First-principles data

Calculations on tetragonal Hf2Ir3Sc in P4/mmm with PBEsol yield a lowest optical phonon at the zone centre (negative if imaginary) of 60.93 cm⁻¹.

Calculations on NbS2 in R-3m with rVV10 yield a lowest optical phonon at the zone centre (negative if imaginary) of 201.1 cm⁻¹.

With LDA, we obtain for TaZr2 in P6/mmm a lowest optical phonon at the zone centre (negative if imaginary) of 39.79 cm⁻¹.

With HSE06, we obtain for Ra2ZnWO6 in Fm-3m a lowest optical phonon at the zone centre (negative if imaginary) of 98.26 cm⁻¹.

With PBEsol, we obtain for cubic AuBrLi2 in Fm-3m a lowest optical phonon at the zone centre (negative if imaginary) of 56.63 cm⁻¹.

With r²SCAN, we obtain for monoclinic CaClO2Sb in P21/m (+1% biaxial strain in the (001) plane) a lowest optical phonon at the zone centre (negative if imaginary) of 85.50 cm⁻¹, a mean electronic relative permittivity of 3.623 and a long-wavelength refractive index (mean over directions) of 1.903.

Calculations on hexagonal AuSbSr in P-6m2 (+1.6% uniaxial strain along [11-20]) with r²SCAN yield a lowest optical phonon at the zone centre (negative if imaginary) of 34.22 cm⁻¹.

Calculations on trigonal Al2As2BP in P3m1 (at 12 GPa) with PBEsol yield a lowest optical phonon at the zone centre (negative if imaginary) of 35.13 cm⁻¹.

Calculations on rhombohedral AgCl5Li4 in R3m (+2% uniaxial strain along [1-100], other dimensions held) with PBEsol yield a lowest optical phonon at the zone centre (negative if imaginary) of 22.12 cm⁻¹, a mean electronic relative permittivity of 2.781 and a long-wavelength refractive index (mean over directions) of 1.668.

Calculations on hexagonal FeB2 (iron diboride) in P63/mmc with PBEsol yield a lowest optical phonon at the zone centre (negative if imaginary) of 272.6 cm⁻¹.

Calculations on rhombohedral Al2CaO6Ti in R-3 with PBEsol yield a lowest optical phonon at the zone centre (negative if imaginary) of 141.8 cm⁻¹, a mean electronic relative permittivity of 3.742, a mean lattice thermal conductivity at 300 K of 7.977 W/(m K), a lattice thermal conductivity across the c axis at 300 K of 9.810 W/(m K), a mean lattice thermal conductivity at 300 K with a single isotope of each element of 8.026 W/(m K) and a long-wavelength refractive index (mean over directions) of 1.934.

Calculations on monoclinic Cs2PbTe4Zn2 in C2/m with PBEsol yield a lowest optical phonon at the zone centre (negative if imaginary) of 36.27 cm⁻¹.

Calculations on Sn4MgSe2Te3 in R3m with r²SCAN yield a lowest optical phonon at the zone centre (negative if imaginary) of 30.92 cm⁻¹.

With HSE06, we obtain for monoclinic Al2C3GaZr6 in C2/m (-3% biaxial strain in the (001) plane) a lowest optical phonon at the zone centre (negative if imaginary) of 102.5 cm⁻¹.

Calculations on hexagonal Ni5Ta in P-62m with HISS yield a lowest optical phonon at the zone centre (negative if imaginary) of 127.8 cm⁻¹.

With PBEsol, we obtain for tetragonal GaIn2Zr in I4/mmm (at 1.5 GPa) a lowest optical phonon at the zone centre (negative if imaginary) of 91.17 cm⁻¹.

Calculations on tetragonal Mo3TaTi2 in P4mm with PBEsol yield a lowest optical phonon at the zone centre (negative if imaginary) of 44.21 cm⁻¹.

Calculations on monoclinic S4SnW in P2/m with optB88-vdW yield a lowest optical phonon at the zone centre (negative if imaginary) of -57.47 cm⁻¹.

With HSE06+D3, we obtain for rhombohedral CO2 (carbon dioxide) in R-3m (at 3 GPa) a lowest optical phonon at the zone centre (negative if imaginary) of 193.4 cm⁻¹.

Calculations on cubic FeMnNb2 in Fm-3m with LDA yield a lowest optical phonon at the zone centre (negative if imaginary) of 206.7 cm⁻¹.

Calculations on In2Al3P3As2 in R3m with r²SCAN yield a lowest optical phonon at the zone centre (negative if imaginary) of 40.86 cm⁻¹, a mean lattice thermal conductivity at 300 K of 23.72 W/(m K), a lattice thermal conductivity across the c axis at 300 K of 29.68 W/(m K) and a mean lattice thermal conductivity at 300 K with a single isotope of each element of 23.76 W/(m K).

With HSE06, we obtain for MoNi in P4/nmm a lowest optical phonon at the zone centre (negative if imaginary) of -183.0 cm⁻¹.

With PET-OMat-S (machine-learned potential), we obtain for tetragonal HfNiSc in P4/nmm a lowest optical phonon at the zone centre (negative if imaginary) of 89.28 cm⁻¹.

With r²SCAN, we obtain for tetragonal Ba2LaNbO6 in I4/m (+1.6% uniaxial strain along [100]) a lowest optical phonon at the zone centre (negative if imaginary) of -64.44 cm⁻¹.